Simulation summary

crystal  space group  system  theory  average nearest-neighbor distance ⟨d_NN⟩ [Å]  minimum distance from H to its nearest neighbors [Å]  first-shell H bond distance (max.) [Å]
HSeY  P-6m2, no. 187  +2.4% uniaxial strain along [11-20], other dimensions held  PBEsol  2.431  2.195  2.224